PBE0-D3(BJ) predicts that gaseous Ti(C5Me5)(OtBu)3 has a shortest Ti-C distance, centre to ligand of 2.402 angstrom, a longest Ti-C bond length, centre to ligand of 2.418 angstrom, an interatomic distance between the central titanium atom and the oxygen atom of the ligand of 1.810 angstrom, an IAO net atomic charge on the central titanium atom of 1.43 e and a QTAIM atomic charge q(Ti) at the central atom of 2.20 e.

r²SCAN gives an extra Al atom in amorphous WSi2 (relaxed from the largest voids, mean over sites) (remark: a learned potential made the glass) a Bader charge of Al at its equilibrium site of 1.96 e, a V_B(Al), relaxed site of 6.1 Å3, a magnetic moment of Al at rest of 0.0 μB and a d_min(Al–X) at rest, X = any neighbouring atom of 2.46 angstrom.

CCSD(T)//ωB97X-D3(BJ) predicts that the SiH + I channel of gas-phase SiHI dissociation (remark: not checked against measurements) has a bond cleavage energy at 0 K of 2.94 eV.

r²SCAN predicts that a free-standing 0.83 nm diameter [100] nanowire of Rh [Fm-3m] (15 atoms per repeat) has a N_broken/N_bulk for bonds no longer than 3.23 Å in the ideal cut of 32 % and a proportion of under-coordinated atoms in the unrelaxed, as-cut geometry of 80 %.

r²SCAN-D4//ωB97X-D3(BJ) predicts that the gas-phase dissociative electron attachment e⁻ + Ni(dmamp)2 → Ni(dmamp) + dmamp⁻ (dmamp: 1-dimethylamino-2-methyl-2-propoxo) (remark: not checked against measurements) has a thermodynamic threshold energy at 0 K of 2.83 eV.

r²SCAN predicts that layered hexagonal (held flat) AlN with Sc on 20.8% of the cation sites (stress-free, one quasi-random Al38Sc10N48 cell) has an a-axis length of 3.379 angstrom and a c of 4.242 angstrom.

PBEsol on HSE06 geometries predicts that a v_{O}-Al_{Hf} pair in monoclinic hafnium oxide [#14] (charge +2, spin 1/2, on the O site with 3 Hf at a mean 2.08 Å, about C1 symmetry, nucleus: O with 1 Al at 1.86 Å and 1 Hf at 2.13 Å, with the most spin) has a ¹⁷O isotropic hyperfine coupling constant of -28.1 MHz, an anisotropic part b of the ¹⁷O hyperfine interaction (A∥ = a_iso + 2b) of -95.0 MHz, a quadrupolar coupling constant χ of oxygen-17 of -8.43 MHz and an atomic spin population (Voronoi partitioning) of 0.626 electrons.

transition-state theory on optB88-vdW//r²SCAN+rVV10 predicts that MoCl5 adsorbed on W native oxide, modeled as a-WO3 with 4.1 OH/nm² (in-plane cell area 1.46 nm², pressure of the gas 10 Pa) (remark: not checked against measurements; one patch of a glass that a learned potential made) has a lg θ_eq for molecular adsorption at 250 °C, with no reactions considered of -1.2.